According to PBE0-D3(BJ)//ωB97X-D3(BJ), the gas-phase reaction Ru(cyclo[CHCHCHCHN])(EtCp) + Si(OH)(OSiH3)3 → Ru(EtCp)(OH) + Si(OSiH3)3(cyclo[NCHCHCHCH]) (second reactant: a molecular model of a lone silanol; surface modeled: silica) (remark: not checked against measurements) has a ΔH of reaction at 298 K of 212.8 kJ mol⁻¹.